monoclinic Pb₃Sb₂O₈ (C2/m), ε_biax = +3% in the (001) plane by GLLB-SC → CBM effective mass 0.45 m_0
tetragonal InBiV₂O₈ (I4̄) by mBJ → CBM effective mass 1.96 m_0